First-principles data

Calculations on the reaction SiH4(g) → SiH3* + H* (dissociative adsorption; SiH3 goes to the As atom and H to the In atom) at a threefold atom at the trench's edge and the dimer atom that it bears (bare In and bare As) on clean InAs(001) beta2(2x4) (2.96 nm² supercell) with r²SCAN+rVV10 (remark: this method missed its lab check on barriers) yield an activation barrier relative to the adsorbed state of 1.22 eV, an energy of the transition state above the separated reactants of 0.86 eV, an activation energy for the back reaction of 1.30 eV and an energetic span δE, max(Ej − Ei) with state j after state i of 1.22 eV.